Calculations on Cs4IrO3S (Cm) with SevenNet-0 (machine-learned potential) (remark: doubtful: the cell and its end members may not have kept one structure) yield a ΔH_mix relative to Cs4IrO4 (C2/m) and Cs4IrS4 (C2/m) of 18.79 meV/atom.